Simulation summary

Sc4Rh3Al in P4/mmm
functional: DFT-r2SCAN
Sc 3d electron count per atom (filled states): 1.8
occupied Sc 3d band center relative to the Fermi level: -2.39 eV
Rh 4d electron count per atom (filled states): 8.4
occupied Rh 4d band center relative to the Fermi level: -2.84 eV
Al 3p electron count per atom (filled states): 2.6
occupied Al 3p band center relative to the Fermi level: -2.50 eV

Mg5Rh4Bi in P4/mmm
functional: DFT-r2SCAN
intensity reflection coefficient at 450 nm: 59 %
intensity reflection coefficient at 550 nm: 65 %
intensity reflection coefficient at 633 nm: 71 %
intensity reflection coefficient at 650 nm: 71 %

Mg14ZnSb in Amm2
functional: DFT-r2SCAN
real part of the dielectric function at 633 nm: -31
imaginary relative permittivity (2nk) at 633 nm: 17

K$_{2}$MnCl$_{4}$·2H$_{2}$O in I-42m
functional: DFT-HSE06
calculated energy gap: 5.0 eV